## GeSb2STe3, sheet, -1.6% uniaxial strain along a shortest lattice vector
DFT-PBEsol results
remark: doubtful
conduction band minimum below the vacuum level: 4.2 eV

## hafnium selenide HfSe2, two-dimensional crystal, on the lattice of HfS2
DFT-PBE results
conduction band minimum below the vacuum level: 5.0 eV

## VReSe2S2, sheet
DFT-PBEsol results
remark: doubtful
conduction band minimum below the vacuum level: 4.4 eV

## BiSbTe3, two-dimensional crystal
RPBE results
conduction band minimum below the vacuum level: 4.1 eV

## Sb2STe2, two-dimensional crystal, -2.4% biaxial strain in its plane
PBE0@PBE results
conduction band minimum below the vacuum level: 3.6 eV

## LaScGeI2, two-dimensional crystal, on the lattice of LaYGeI2
DFT-PBE results
remark: doubtful
conduction band minimum below the vacuum level: 4.5 eV

## Ge2MoCrTe6, two-dimensional crystal, -1% biaxial strain in its plane
DFT-PBE results
conduction band minimum below the vacuum level: 4.8 eV

## Hg3AsSe4I, two-dimensional crystal, +0.5% biaxial strain in its plane
DFT (LDA) results
remark: doubtful
conduction band minimum below the vacuum level: 3.7 eV